The recoil ejection of H from the surface of H-terminated Si(110) (one H per surface Si) after addition of 1.6 HCl per nm² (T = 0 K, cell area A = 1.25 nm², outward recoil ⊥ surface, H bound to 1 surface Si, height −1.12 Å relative to the topmost atom) was studied in r²SCAN molecular dynamics (remark: this method missed its lab check on differences between elements' cohesive energies; from the kinematics of one elastic head-on hit from behind, so not a sputtering threshold), where its He ion energy required to give the threshold recoil in a head-on elastic collision equals 6.19 eV, its Ne ion energy required to give the threshold recoil in a head-on elastic collision equals 22.0 eV, its Ar ion energy required to give the threshold recoil in a head-on elastic collision equals 41.4 eV, its Kr ion energy required to give the threshold recoil in a head-on elastic collision equals 84.7 eV, its Xe ion energy required to give the threshold recoil in a head-on elastic collision equals 132 eV and its electron energy at which the maximum energy transfer T_max equals the threshold recoil energy equals 1.83 keV.
Within r²SCAN molecular dynamics, the recoil ejection of In from the surface of adsorbate-free InP(110) (In atom held by 3 In-P bonds to the surface, 0.64 Å below the outermost atom, recoil direction 25° from the outward normal with random open azimuth, 1.47 nm² cell, 0 K) (remark: not checked against measurements; from the kinematics of one elastic head-on hit from behind, so not a sputtering threshold) is found to have a He ion energy required to give the threshold recoil in a head-on elastic collision of 50.7 eV, a Ne ion energy required to give the threshold recoil in a head-on elastic collision of 13.0 eV, an Ar ion energy required to give the threshold recoil in a head-on elastic collision of 8.61 eV, a Kr ion energy required to give the threshold recoil in a head-on elastic collision of 6.76 eV, a Xe ion energy required to give the threshold recoil in a head-on elastic collision of 6.63 eV and an electron energy at which the maximum energy transfer T_max equals the threshold recoil energy of 273 keV.